{"compound": "Cu(111) (clean surface)", "system": "N atom (bonded to 2 C and Si, and to Cu of the surface) of intact adsorbed SiMe3(NMe2), coverage 1.14 × 10¹⁴ cm⁻²", "method": "r2SCAN+rVV10", "bond length N-C [Å]": 1.48, "bond length N-Si [Å]": 1.80, "bond length N-Cu (to the surface) [Å]": 2.32, "height above the adsorbate-free surface's top heavy atom [Å]": 2.6}
{"compound": "bare amorphous InGaZnO4", "system": "N atom (bonded to 2 C and Ta, and to Ga of the surface) of intact adsorbed Ta(NMe2)5, coverage 0.86 per nm²", "method": "r2SCAN+rVV10", "remark": "one small patch, and a learned potential made the glass; partly dissociated, with a bond stretched by over 18%; at best metastable, as a reacted form is lower; a bond of the surface opens", "bond length N-C [Å]": 1.49, "bond length N-Ta [Å]": 2.48, "bond length N-Ga (to the surface) [Å]": 1.91, "height above the adsorbate-free surface's top heavy atom [Å]": -0.2}
{"compound": "4H-SiC(0001) surface whose top silicon atoms each carry one chemisorbed OH", "system": "N atom (in C8H25HfN4; bonded to 2 C and Hf) of reacted Hf(NMe2)4 (turned into C8H25HfN4 (with H from the slab, on O)), coverage 1.02 × 10¹⁴ cm⁻²", "method": "r2SCAN+rVV10", "remark": "an idealized termination; other products may be lower", "bond length N-C [Å]": 1.45, "bond length N-Hf [Å]": 2.11, "height above the adsorbate-free surface's top heavy atom [Å]": 4.4}
{"compound": "hydroxylated monoclinic HfO2(-111), with 2.3 terminal OH and 2.3 bridging OH per nm²", "system": "N atom (bonded to 2 C and Zr, and to Hf of the surface; one of 2 alike) of intact adsorbed Zr(NMe2)4, coverage 0.76 per nm²", "method": "r2SCAN+rVV10", "remark": "at best metastable, as a reacted form is lower", "bond length N-C [Å]": 1.48, "bond length N-Zr [Å]": 2.35, "bond length N-Hf (to the surface) [Å]": 2.39, "height above the adsorbate-free surface's top heavy atom [Å]": 0.9}
{"compound": "OH-terminated α-cristobalite SiO₂(101) bearing 4.9 single Si–OH groups per square nanometer", "system": "N atom (in C4H12NO3Si; bonded to 2 C and Si; accepting an H bond from O) of the adsorbed product of the step O-SiMe2(NMe2)* + O3 → O-SiMe(NMe2)(CH2-OOOH)* (earlier: SiMe2(NMe2)2 binds at O-H and loses NMe2 as HNMe2), coverage 0.61 × 10¹⁴ cm⁻²", "method": "r2SCAN+rVV10", "remark": "the product may have lower forms", "bond length N-C [Å]": 1.47, "bond length N-Si [Å]": 1.74, "hydrogen-bond length from H to its acceptor (accepted from O) [Å]": 1.71, "height above the adsorbate-free surface's top heavy atom [Å]": 1.7}
{"compound": "uncovered (111) face of CoSi₂ with a terminal silicon–cobalt–silicon trilayer", "system": "N atom (in C6H18N3Si; bonded to 2 C and Si) of reacted SiH(NMe2)3 (split into C6H18N3Si (on Co and Si) and H (on Co)), coverage 0.91 × 10¹⁴ cm⁻²", "method": "r2SCAN+rVV10", "remark": "other products may be lower", "bond length N-C [Å]": 1.45, "bond length N-Si [Å]": 1.73, "height above the adsorbate-free surface's top heavy atom [Å]": 3.1}
{"compound": "hydroxyl-covered anatase TiO₂(001) with a terminal OH density of 4.7 × 10¹⁴ cm⁻²", "system": "N atom (in C4H12N2Ti; bonded to 2 C and Ti) of the adsorbed product of the step O-H* + O-Ti(NMe2)3* → (O)2Ti(NMe2)2* + HNMe2 (earlier: Ti(NMe2)4 binds at O-H and loses NMe2 as HNMe2), coverage 0.78 × 10¹⁴ cm⁻²", "method": "r2SCAN+rVV10", "remark": "the real surface's full reconstruction is left out; the product may have lower forms", "bond length N-C [Å]": 1.45, "bond length N-Ti [Å]": 1.92, "height above the adsorbate-free surface's top heavy atom [Å]": 2.1}
{"compound": "bare Rh(111)", "system": "N atom (bonded to 2 C and Si, and to Rh of the surface) of intact adsorbed SiMe3(NMe2), coverage 1.01 per nm²", "method": "r2SCAN+rVV10", "bond length N-C [Å]": 1.48, "bond length N-Si [Å]": 1.83, "bond length N-Rh (to the surface) [Å]": 2.25, "height above the adsorbate-free surface's top heavy atom [Å]": 2.4}
{"compound": "Ru(0001) (clean surface)", "system": "N atom (bonded to 2 C and Ta; one of 2 alike) of intact adsorbed Ta(NMe2)5, coverage 0.99 × 10¹⁴ cm⁻²", "method": "r2SCAN+rVV10", "remark": "at best metastable, as a reacted form is lower", "bond length N-C [Å]": 1.45, "bond length N-Ta [Å]": 2.09, "height above the adsorbate-free surface's top heavy atom [Å]": 4.5}
{"compound": "amorphous Al₂O₃ with 7.2 F atoms/nm²", "system": "N atom (bonded to 2 C and Si, and to Al of the surface) of intact adsorbed SiH(NMe2)3, coverage 0.90 × 10¹⁴ cm⁻²", "method": "r2SCAN+rVV10", "remark": "one small patch, and a learned potential made the glass; the surface is metastable, as it has a lower form", "bond length N-C [Å]": 1.50, "bond length N-Si [Å]": 1.84, "bond length N-Al (to the surface) [Å]": 2.02, "height above the adsorbate-free surface's top heavy atom [Å]": 0.4}
{"compound": "Ir(111), with a quarter layer of O in fcc hollows (2×2)", "system": "N atom (bonded to 2 C and Zr; one of 2 alike) of intact adsorbed Zr(NMe2)4, coverage 0.98 per nm²", "method": "r2SCAN+rVV10", "bond length N-C [Å]": 1.45, "bond length N-Zr [Å]": 2.07, "height above the adsorbate-free surface's top heavy atom [Å]": 2.5}
{"compound": "bare NiAl(110) surface", "system": "N atom (bonded to 2 C and Al) of intact adsorbed Al(NMe2)3, coverage 1.08 × 10¹⁴ cm⁻²", "method": "r2SCAN+rVV10", "bond length N-C [Å]": 1.44, "bond length N-Al [Å]": 1.81, "height above the adsorbate-free surface's top heavy atom [Å]": 3.4}